Pb on Zr's site in monoclinic ZrO2 (P21/c) (charge +1, spin 1/2, about C1 symmetry, nucleus: Pb with 7 O at 2.09 to 2.49 Å, part of the defect, 2.49 Å from the atom with the most spin) was studied in HSE06 (remark: the isotropic part lacks core polarization), where its A<sub>iso</sub>(²⁰⁷Pb) equals -457 MHz and its b for ²⁰⁷Pb (A∥ = a + 2b) equals 1.76 MHz.